At the PBEsol level, AcZn2PN4 (I-42m) shows a conduction-band effective mass of 0.26 m_0. At the r2SCAN level, Sr5Te3SSe (Cm) (remark: doubtful) shows a conduction-band effective mass of 0.38 m_0. At the LDA level, BeZn4SSe4 (R3m) shows a conduction-band effective mass of 0.13 m_0. According to LDA, LaAuOS (Cmme) has a conduction-band effective mass of 0.29 m_0. At the SCAN+rVV10 level, CsHg2GaSe4 (I222) shows a conduction-band effective mass of 0.25 m_0. At the HSE06+D3(BJ) level, PdPtSn2S8 (P-1) shows a conduction-band effective mass of 0.55 m_0. According to mTASK, Zn4HgS5 (R3m) has a conduction-band effective mass of 0.28 m_0. According to rev-vdW-DF2, Y2AlGaO4S2 (I4mm) has a conduction-band effective mass of 0.30 m_0. According to r2SCAN, CdZn3Se3Te (Cm) has a conduction-band effective mass of 0.12 m_0. At the LDA level, Li2ZrGeN2O2 (Pmm2) shows a conduction-band effective mass of 0.31 m_0. According to LDA, In2AsPSe8 (P1) (remark: doubtful: the gap is so narrow that the bands may be inverted) has a conduction-band effective mass of 0.44 m_0. According to TM, Mo3WS12 (P4) has a conduction-band effective mass of 0.41 m_0. According to PBEsol, KBi2NbO6 (C2/m) (remark: doubtful) has a conduction-band effective mass of 1.43 m_0. At the rev-vdW-DF2 level, BaMgNF (P4/nmm) shows a conduction-band effective mass of 0.30 m_0. According to r²SCAN-L, RbAgPtF6 (P312) (remark: doubtful) has a conduction-band effective mass of 5.65 m_0. According to PBEsol, CaGa2SiPN3 (Cm) has a conduction-band effective mass of 0.24 m_0. At the r²SCAN+D4 level, SrAcGaO4 (I4mm) shows a conduction-band effective mass of 0.55 m_0. According to mBEEF, Y2H2O2SeS (Pm) has a conduction-band effective mass of 2.07 m_0. At the optB86b-vdW level, InB4PSbAs3 (P1) shows a conduction-band effective mass of 0.33 m_0. At the r2SCAN level, BAl4As4Sb (I-4m2) shows a conduction-band effective mass of 0.21 m_0. According to PBEsol, Li4SrSb2 (R-3m) has a conduction-band effective mass of 0.35 m_0. According to r²SCAN+rVV10, Cd2SrS3 (Immm) has a conduction-band effective mass of 0.17 m_0. At the r2SCAN level, Li2GeSe3 (Cc) (remark: doubtful) shows a conduction-band effective mass of 1.14 m_0. At the PBEsol+D3 level, BaSiF6 (Fm-3m) shows a conduction-band effective mass of 0.53 m_0. At the PBEsol level, CaTa2O6 (P4/mmm) (remark: doubtful) shows a conduction-band effective mass of 0.41 m_0. At the r²SCAN+D4 level, Cs2LaBiSe4 (P2/m) shows a conduction-band effective mass of 0.35 m_0. At the PBEsol level, Rb5AgC2O6F2 (Pm) shows a conduction-band effective mass of 0.69 m_0. According to SCAN+rVV10, BeCd2Zn2Se5 (Imm2) has a conduction-band effective mass of 0.13 m_0. At the PBEsol level, GaAl3BP5 (R3m) shows a conduction-band effective mass of 0.24 m_0. According to optB88-vdW, SnPtS2Se2 (C2/m) (remark: doubtful) has a conduction-band effective mass of 0.47 m_0. According to r2SCAN, AuRhS2 (R-3m) has a conduction-band effective mass of 0.35 m_0. According to PBEsol, KBSiS4 (I-4) has a conduction-band effective mass of 0.80 m_0.